The ligand transfer F* + B(OCH3)3 → OCH3* + BF(OCH3)2, which hands OCH3 to a top Si atom (originally bonded to 3 O and 1 F) on crystalline SiO2 in the α-cristobalite form, (101) face, with 4.9 F atoms/nm² (cell area 1.63 nm²) was studied in r²SCAN+rVV10, where its O-Si distance at the transition state (a bond that the reaction forms) equals 1.73 Å, its B-F distance at the transition state (a bond that the reaction forms) equals 1.63 Å, its B-O distance at the transition state (a bond that the reaction breaks) equals 1.54 Å, its F-Si distance at the transition state (a bond that the reaction breaks) equals 1.91 Å and its lower bound on the transition state's imaginary frequency equals 39 cm-1.